Simulation summary

We ran HISS on oxygen interstitial near the interface between orthorhombic Hf0.5Zr0.5O2(100) and amorphous SiO2 (located 1.2 Å inside the amorphous SiO2 layer from interface 1, coordinated by 1 O + 1 Si at charge +2 and by 1 Hf + 1 Si at charge -2) (remark: one site in one model; a metastable level in HSE06; the same calculation in HSE06 missed its lab check) and found that its E_t − E_V (0/-1, o-Hf0.5Zr0.5O2) is 3.27 eV.

We ran r²SCAN on V_O near the orthorhombic Hf0.5Zr0.5O2(100)/amorphous Al2O3 interface (site in the amorphous Al2O3 film, 1.0 Å off interface 2, bonds to 2 aluminum and 1 zirconium) (remark: one site in one model; the same calculation in HSE06 missed its lab check) and found that its E_t − E_V (+1/0, o-Hf0.5Zr0.5O2) is 3.02 eV.